First-principles data

According to HISS, substitutional N on an O site near the amorphous Al2O3/amorphous InGaZnO4 interface (2.7 Å into the amorphous InGaZnO4 from interface 2) (remark: one site in one model; shallow levels aren't counted; includes a wider rearrangement of the stack) has a most stable defect charge state with the Fermi energy at the amorphous InGaZnO4 valence-band edge of 3 e and a thermodynamically stable charge state for E_F at the a-InGaZnO4 CBM of -1 e.